First-principles data

PBEsol+SOC gives MnGe2 (space group P4/mmm, #123) (↑↓↑↓ spin stacking of (001) planes) a magnetic moment of 0.00 μB/atom.